Simulation summary

## gaseous HfCpH3⁻, doublet, anion of: (cyclopentadienyl)trihydridohafnium
ωB97X-D3(BJ) results
minimum Hirshfeld N_α − N_β for one terminal H on the central Hf: 0.01
highest Hirshfeld spin population ρ_spin of an individual monatomic H ligand on the central Hf: 0.02